Calculated properties

## third transition state in the aqueous cleavage of the Sn-O bond of Sn(OH)3-OGa(OH)2(H2O) (a cluster model of an oxide of In, Ga, Zn or Sn, such as IGZO or ITO) by HF with H3O⁺, 3 further explicit waters, etchant at 1 mol/L, its parts already together, a path on which the metal first binds the new group; at this point: Sn-O breaks
ωB97M-V/SMD//B3LYP-D4 results
Sn–O(leaving group) Wiberg bond index: 0.06